Calculated properties

| crystal | space group | functional | remark | result |
|---|---|---|---|---|
| HfNbSe2Te2 | P3m1 | DFT-LDA | - | density of states N(E) averaged over approximately EF ± 0.2 eV 0.568 states/eV per atom |
| MoRh2Ga | I4/mmm | GGA-PBEsol | - | cell volume per atom 14.0 Å3/atom |
| HgIn4P4Te | R3m | TPSS | doubtful: it includes the strain energy of another functional's geometry | E_form -0.15 eV atom⁻¹ |
| CsCl-type calcium monoselenide | - | GLLB-SC | - | orientationally averaged effective hole mass (harmonic average) 0.384 mₑ |
| YAgCd | C2/m | HSE06 hybrid DFT | doubtful: it relaxed to a cell whose proportions differ from the given one's by over 8% | bulk modulus B 64 GPa |
| Sc2MnCuSi4 | Amm2 | BEEF-vdW | - | density of states N(E) averaged over approximately EF ± 0.2 eV 0.527 states/eV per atom |
| Ba4Zr3S10 | I4/mmm | PBE0 | - | calculated E_gap 1.87 eV |
| La2FeIr4Ga3 | P-4m2 | GGA-PBEsol | not the ground state | volumetric mass density 11.94 g/cm³; mean NN distance 2.633 Å; cell parameter a 4.213 Å; cell parameter along the c axis 10.28 Å; mean radius of the first coordination shell around the gallium site 2.486 Å |